crystal	symmetry	case	lab value	theory	remark	result
Y3InSe5	P2_1/m, #11	-	-	r2SCAN+rVV10	-	magnetic moment 0.00 μ_B/atom
BaO6	P4_12_12, #92	-	-	r2SCAN	-	formation energy -0.73 eV per atom
Te	R-3m	(0001) surface	Te (phase not stated): work function = 4.95 eV (listed as electronic, not thermal, work function)	r2SCAN+D4	-	electron work function 4.78 eV
(100) K4CaUSi4O14 surface	P-4n2, #118	-	-	the study of adsorption in HSE06+D4 (starting from r2SCAN's structures)	-	ΔE_ads(OH) at the HSE06-D4 level 0.44 eV
Ni9Ir2Zn	P-3m1, #164	-	-	r2SCAN	-	modulus of elasticity in shear 100 GPa; Young's modulus (Y) 262 GPa
ZnBe3Se4	Pmn2_1, #31	-	-	DD-r2SCANH with spin-orbit coupling	-	calculated band gap 4.25 eV
TiRe	Pm-3m	-	-	r2SCAN	-	crystallographic density Dx 13.00 g/cc; cohesive energy of the solid 6.54 eV per atom; electronic DOS g(EF) 0.71 per eV per atom
TiO2	P21/c	-	-	r2SCAN	-	magnetic moment 0.00 μ_B/atom
(110) MgZn3Se4 surface	I-42m, #121	-	-	r2SCAN	-	specific surface energy 0.45 J/m2
NbGe2	Fddd, #70	-	-	r2SCAN	-	volume per atom 16.2 Å³ per atom
Sr2FeWO6	P2_1/c, #14	-	-	r2SCAN	-	calculated band gap 0.00 eV
(111) monoclinic BiScO3 surface	-	-	-	r2SCAN	-	specific surface energy 0.76 J/m2
La3AsS3	R3c	(12-32) surface	-	r2SCAN	-	specific surface energy 0.87 J/m2
Li7TlAg32F40	P4	(001) surface	-	r2SCAN	may be polar	specific surface energy 0.33 J/m2
Y6ZrTe8	P-1, #2	-	-	r2SCAN	-	volume per atom 30.2 Å³ per atom
(110) Sr8Al12SnO24 surface	Pm-3m, #221	-	-	r2SCAN	may be polar	specific surface energy 1.08 J/m2